First-principles data

We ran PBEsol ΔSCF on r²SCAN+rVV10 geometries on a surface Mo atom (bonded to H and 10 Mo, and to S of the adsorbate; 0.1 Å above the adsorbate-free surface's top heavy atom) beside reacted BuSH (split into C4H9S (on Mo) and H (on Mo)) on bare Mo(110) (coverage 0.89 per nm²) (remark: its lab check passed, but had no case like this; other products may be lower) and found that its Mo 3d5/2 core-level binding energy (CLBE, Fermi-level reference, aligned to one measured peak) is 227.79 eV and its Mo 3d5/2 chemical shift referenced to the substrate's own Mo 3d5/2 line is -0.10 eV.